First-principles data

1. HfO₂ (polar orthorhombic, No. 29) doped with Si and Ce on 3.12% and 3.12% of the cation sites respectively, no applied stress, one SQS realization with cell contents Hf₃₀SiCeO₆₄: r2SCAN+rVV10 mean Bader charge of Si 3.28 e, mean Bader charge of Hf 2.73 e, mean Bader charge of Ce 2.41 e, mean Bader charge of O -1.37 e